First-principles data

According to r2SCAN, tetragonal Sr:HfO2 (space group P42/nmc) with 6.25% Sr on the cation sublattice, 3.12% compensating vacancies on the O sublattice and sequential dopant filling of adjacent cation layers perpendicular to the polar phase's c axis (fully relaxed Hf30Sr2O62 supercell) (remark: not checked against measurements; the tetragonal cell is distorted, and is tetragonal only on average) has a largest of the three pseudocubic cell lengths of 5.167 Å.